Compound	Case	Functional	Remark	Defect transition level (-1/-2) above E_V of Si0.75Ge0.25 [eV]
Si vacancy close to the SiO2/strained Si0.75Ge0.25(001) interface (in-plane lattice constant of Si)	5.0 angstroms inside the Si0.75Ge0.25 from interface 1, at a site with 1 Ge and 3 Si bonds	HISS	one site in one model; not converged with the cell's size; the same calculation in HSE06 missed its lab check	1.03